{"formula": "O2 adsorbate on a clean CoSi2(111) substrate ending in a Si/Co/Si trilayer", "case": "coverage 0.91 per nm², intact", "xc": "rev-vdW-DF2", "remark": "at best metastable, as a reacted form is lower in r2SCAN+rVV10; a bond of the surface opens", "shortest O_ads–Si_surf bond distance [angstrom]": 1.71}
{"formula": "amorphous In-Ga-Zn oxide (In:Ga:Zn = 1:1:4)", "case": "Ga atom (bonded to 4 O; 3.43 Å from the defect) at an O vacancy holding two H (charge +2; as one H on metal and a hydroxyl; the missing O was bonded to 2 Ga and 1 Zn; nearest metals Ga at 1.8 Å, Zn at 1.9 Å, Ga at 2.0 Å, Ga at 3.2 Å and Ga at 3.4 Å)", "xc": "r²SCAN", "remark": "such values missed their lab check; a learned potential made the glass", "NQCC C_Q for Ga-71 [MHz]": 34.1, "ηQ": 0.16}
{"formula": "α-cristobalite SiO2(101) surface with 4.9 single silanol groups per nm²", "case": "O atom (in Cl3H2HfO3Zr; bonded to Hf and Zr) of the adsorbed product of the step Zr-O-H* + HfCl4 → Zr-O-HfCl3* + HCl (earlier: ZrCl4 binds at O-H and loses Cl as HCl, then H2O replaces the grafted group's Cl with OH, releasing HCl (three times)), coverage 0.61 per nm²", "xc": "r2SCAN on r2SCAN+rVV10 geometries", "remark": "the product may have lower forms", "atoms-in-molecules (AIM) charge on O in the ground state [e]": -1.21, "O Bader charge (core-hole state, incl. hole charge) [e]": -0.73, "increase in the adsorbate's Bader electron population with the core hole (an overestimate of the charge transfer)": 0.15}
{"formula": "copper", "sg": "Fm-3m, No. 225", "case": "unsupported (110) film with a thickness of 0.76 nm, made, 6 atomic layers, with 5.5 O atoms/nm² adsorbed in an ordered layer on the top face", "xc": "PBEsol on rescaled r2SCAN geometries", "remark": "not checked against measurements", "E_ads per O atom (vs. ½ O2, negative = exothermic, ZPE excluded) [eV]": -1.68}
{"formula": "4H-silicon carbide", "case": "B–O defect pair (B_{C}–O_{C}), 4H polytype, charge -1, on the C site with 4 Si at 1.89 Å, atom: B with 4 Si at 1.92 to 1.99 Å, part of the defect", "xc": "PBEsol ΔSCF on r2SCAN geometries", "remark": "such values missed their lab check, which had only other elements", "B 1s core-level shift with respect to B_Si in the -1 charge state [eV]": -3.27}
{"formula": "underdense amorphous InGaZnO4 of density 4.75 g/cm³", "case": "In atom (bonded to 5 O; 3.65 Å from the defect) at an O vacancy (charge 0; the missing O was bonded to 1 In, 1 Ga and 1 Zn; nearest metals In at 1.6 Å, Ga at 1.7 Å, Zn at 1.8 Å, In at 3.7 Å and Zn at 4.0 Å)", "xc": "r²SCAN", "remark": "not checked against measurements; a learned potential made the glass; with the core hole its sign may differ", "In 1s binding energy shift in the initial-state approximation, relative to the In mean in the pristine film [eV]": -0.77, "initial-state chemical shift of the In 1s XPS binding energy from the same atom's defect-free value [eV]": 0.06}
{"formula": "one O2 molecule on free-standing single-layer graphene with one O-substituted nanopore (six C atoms of one ring removed, 6 edge C → O)", "case": "in its physisorption well on the way in", "xc": "r2SCAN+rVV10", "COM distance from the sheet midplane [angstrom]": 3.05, "radial distance of the mass center from the surface normal through the defect center [angstrom]": 5.06, "acute angle between the molecule's axis and the sheet's normal [degrees]": 83, "Bader charge q of the molecule [e]": -0.04, "distance between the closest pair of molecule O and sheet C atoms [angstrom]": 3.17, "O-O bond length in the molecule [Å]": 1.227}
{"formula": "3-layer stack of InSe in AbbA BaaB AbbA stacking", "case": "sites lettered from the bottom, anions in capitals", "xc": "rev-vdW-DF2", "remark": "not checked against measurements", "atom-averaged electrostatic potential of layer 2 minus that of layer 1 (counting from the bottom) [mV]": 16.6, "atom-averaged electrostatic potential of layer 3 minus that of layer 2 (counting from the bottom) [mV]": -16.6}
{"formula": "a-InZnO (In:Zn = 5:1)", "case": "O atom (bonded to 4 In; to 3 In without the defect; 2.20 Å from the defect) at an O vacancy holding one H (charge +1; as H on metal; the missing O was bonded to 4 In; nearest metals In at 2.2 Å, In at 2.3 Å, In at 2.5 Å, In at 2.7 Å and Zn at 2.9 Å)", "xc": "LAK on r2SCAN geometries", "remark": "such values missed their lab check; a learned potential made the glass; the sign means little, as η is near 1", "¹⁷O quadrupole coupling constant (C_Q) [MHz]": 0.57}
{"formula": "the reactant complex of the gas-phase oxidative addition Rh(C2H4)Cp + CH3OH → RhH(C2H4)(CH3O)Cp", "case": "singlet", "xc": "ωB97X-D3(BJ)", "S − S(separated reactants) at 298 K and 1 bar [J/(mol K)]": -161.6, "net charge of the first reactant fragment from Hirshfeld population analysis [e]": -0.16}
{"formula": "chlorine ad-atom on a free-standing GaSe sheet one layer thick", "xc": "HSE", "remark": "not checked against measurements", "binding energy of the free neutral atom to the sheet (positive if bound) [eV]": 1.09}
{"formula": "an isolated pair of neutral Mg and Ta atoms", "case": "lowest electronic state found, head-on collision, by centre-of-mass energy", "xc": "scalar-relativistic PBE0", "remark": "not checked against measurements", "r_min at 300 eV [angstrom]": 0.759, "r_min at 1000 eV [angstrom]": 0.538, "r_min at 3000 eV [angstrom]": 0.3711}